DFT results

Compound  System  Functional  Remark  Cl···Mg distance in the product between the atoms meant to bond [Å]
MgF2(110) surface  ligand transfer F* + GaCl3 → Cl* + GaFCl2, which hands Cl to a top Mg atom (originally bonded to 5 F), 1.58 nm² cell  r2SCAN+rVV10  the ligand ends on another atom  3.80